Compound  Case  Theory  Remark  Result
amorphous Ga-Zn oxide (Ga:Zn = 1:2)  O atom (bonded to 2 Ga and 1 Zn; 3.29 Å from the defect) at an O vacancy (charge 0; the missing O was bonded to 1 Ga and 3 Zn; nearest metals Zn at 1.4 Å, Ga at 1.7 Å, Zn at 2.5 Å, Zn at 2.7 Å and Zn at 2.8 Å)  HSE06 on r2SCAN geometries  such values missed their lab check; a learned potential made the glass  C_Q (e²qQ/h) of ¹⁷O 4.65 MHz
C-type Y2O3  Al–vacancy defect pair (Al_Y–V_O), charge -1, spin 1/2, on the Y site with 6 O at a mean 2.28 Å, about C1 symmetry, nucleus: Y with 5 O at 2.24 to 2.36 Å, with the most spin  DD-PBE0 on HSE06 geometries  -  Voronoi atomic spin population ρ 0.224 electrons